When Mo_In in InP (charge state +1, 2 unpaired electrons, free-carrier scattering neglected, defect concentration 1 × 10²⁰ cm⁻³) is calculated with PBEsol (partly with r2SCAN force constants) + T-matrix and Boltzmann transport (remark: the same calculation in r2SCAN missed its lab check on dopants that give free carriers; the defect's scattering is probably a little low; leaves out scattering by the defect's spin or reorientation), the κ_lat at room temperature with the defect modeled as a pure force-constant perturbation is 28.2 W/(m·K).
We ran PBEsol (partly with r2SCAN force constants) + T-matrix and Boltzmann transport on Nb_C in cubic C in Fd-3m, no. 227 (charge state -1, 2 unpaired electrons, free-carrier scattering neglected) (remark: the same calculation in r2SCAN missed its lab check on dopants that give free carriers; leaves out scattering by the defect's spin or reorientation; from a small supercell, whose images affect the defect strongly) and found that its lattice contribution to the thermal conductivity at room temperature with 1 × 10¹⁷ defects per cm³ is 2290 W/(m·K), its phonon heat conductivity for 1 × 10¹⁸ defects per cubic centimetre at room temperature is 2140 W/(m·K), its lattice thermal conductivity (LTC) with 1 × 10^19 defects/cm^3 at room temperature is 1450 W/(m·K) and its lattice thermal conductivity at room temperature for a defect concentration of 1 × 10²⁰ cm⁻³ is 463 W/(m·K).
When interstitial N in 3C-SiC in F-43m (neutral, 1 unpaired electron, 1e20 defects/cm³) is calculated with r2SCAN + T-matrix and Boltzmann transport (remark: this method missed its lab check; leaves out scattering by the defect's spin or reorientation; may not be converged in the phonon mesh), the κL (300 K, massless defect, IFC perturbation only) is 263 W/(m·K).
When As_Ga in beta-Ga2O3 (q = +2 defects on Ga(oct) sites at 1E20/cm³, excl. free-carrier scattering, directional avg.) is calculated with r2SCAN + T-matrix and Boltzmann transport (remark: this method missed its lab check on dopants that give free carriers; the defect's scattering is probably a little low), the LTC at room temperature with a 20 nm boundary MFP is 5.68 W/(m·K), the LTC at room temperature with a 100 nm boundary MFP is 9.26 W/(m·K) and the LTC at room temperature with a 1000 nm boundary MFP is 14.1 W/(m·K).
When Ge_Mg in MgO (uncharged defects, concentration 1×10^20 cm^-3) is calculated with HSE06 (partly with r2SCAN force constants) + T-matrix and Boltzmann transport (remark: the same calculation in r2SCAN missed its lab check), the LTC at room temperature with the defect modelled solely by its mass difference ΔM is 46.3 W/(m·K) and the κ_lat at room temperature with the defect modeled as a pure force-constant perturbation is 46.9 W/(m·K).
We ran r2SCAN + T-matrix and Boltzmann transport on Co_Al in alpha-Al2O3 in R-3c, no. 167 (isotropic average, defect density 1e20 cm-3, -1 charge state, 3 unpaired spins, electron-phonon scattering not included) (remark: this method missed its lab check on dopants that give free carriers; leaves out scattering by the defect's spin or reorientation) and found that its LTC at room temperature with the defect modelled solely by its mass difference ΔM is 36.0 W/(m·K).
When Ti_i in Si (charge state +1, 3 unpaired electrons, free-carrier scattering neglected, defect concentration 1 × 10²⁰ cm⁻³) is calculated with PBEsol (partly with r2SCAN force constants) + T-matrix and Boltzmann transport (remark: the same calculation in r2SCAN missed its lab check on dopants that give free carriers; leaves out scattering by the defect's spin or reorientation), the κL (300 K, massless defect, IFC perturbation only) is 97.0 W/(m·K).
We ran r2SCAN + T-matrix and Boltzmann transport on Mg_Ga in GaAs (charge state -1, free-carrier scattering neglected) (remark: this method missed its lab check on dopants that give free carriers; the defect's scattering is probably a little low) and found that its lattice contribution to the thermal conductivity at room temperature with 1 × 10¹⁷ defects per cm³ is 42.6 W/(m·K), its phonon heat conductivity for 1 × 10¹⁸ defects per cubic centimetre at room temperature is 42.4 W/(m·K), its lattice thermal conductivity (LTC) with 1 × 10^19 defects/cm^3 at room temperature is 40.8 W/(m·K), its lattice thermal conductivity at room temperature for a defect concentration of 1 × 10²⁰ cm⁻³ is 31.5 W/(m·K) and its 300 K lattice thermal conductivity at a defect density of 1E21 cm-3 is 14.8 W/(m·K).
When In_Ga in GaN (charge state 0, orientational average) is calculated with r2SCAN + T-matrix and Boltzmann transport (remark: this method missed its lab check), the lattice contribution to the thermal conductivity at room temperature with 1 × 10¹⁷ defects per cm³ is 240 W/(m·K), the phonon heat conductivity for 1 × 10¹⁸ defects per cubic centimetre at room temperature is 238 W/(m·K), the lattice thermal conductivity (LTC) with 1 × 10^19 defects/cm^3 at room temperature is 219 W/(m·K), the lattice thermal conductivity at room temperature for a defect concentration of 1 × 10²⁰ cm⁻³ is 148 W/(m·K) and the 300 K lattice thermal conductivity at a defect density of 1E21 cm-3 is 62.6 W/(m·K).
When Li_Zn in ZnO (defects of charge -1 at 1×10²⁰ cm⁻³, no scattering by free electrons or holes, mean over crystal directions) is calculated with HSE06 (partly with r2SCAN force constants) + T-matrix and Boltzmann transport (remark: the same calculation in r2SCAN missed its lab check on dopants that give free carriers; the defect's scattering is probably a little low), the κ_lat at room temperature with the defect modeled as a pure force-constant perturbation is 46.8 W/(m·K).
We ran r2SCAN + T-matrix and Boltzmann transport on a copper dopant on a boron site in c-boron nitride (-2 charge state, 1 × 10²⁰ defects per cm³, excluding phonon scattering by free carriers) (remark: this method missed its lab check on dopants that give free carriers; the defect's scattering is probably a little low) and found that its κ_lat at room temperature with the defect modeled as a pure force-constant perturbation is 452 W/(m·K).
We ran HSE06 (partly with r2SCAN force constants) + T-matrix and Boltzmann transport on interstitial Ta in wurtzite AlN in P63mc (charge +5, no free-carrier scattering, averaged over directions) (remark: the same calculation in r2SCAN missed its lab check on dopants that give free carriers; the defect's scattering is probably a little low; rough, as it's largely extrapolated to long waves) and found that its 300 K lattice thermal conductivity at a defect density of 1E21 cm-3 is 18.4 W/(m·K).
We ran HSE06 (partly with r2SCAN force constants) + T-matrix and Boltzmann transport on Cr_In in rhombohedral ZnInGaO4 in R3m, no. 160 (ordered host lattice, charge-neutral defect with 3 unpaired electron spins, N_defect = 1 x 10^20 cm^-3) (remark: the same calculation in r2SCAN missed its lab check; leaves out scattering by the defect's spin or reorientation; the real, disordered material conducts heat much less well) and found that its lattice thermal conductivity perpendicular to the c axis at room temperature is 26.4 W/(m·K) and its lattice contribution to the thermal conductivity in the c direction at room temperature is 18.9 W/(m·K).
When Be_Al in zinc-blende AlP in F-43m, no. 216 (net charge -1 per defect, number density 1 x 10^20/cm^3, scattering by free charge carriers excluded) is calculated with HSE06 (partly with r2SCAN force constants) + T-matrix and Boltzmann transport (remark: the same calculation in r2SCAN missed its lab check on dopants that give free carriers), the LTC at room temperature with the defect modelled solely by its mass difference ΔM is 88.9 W/(m·K).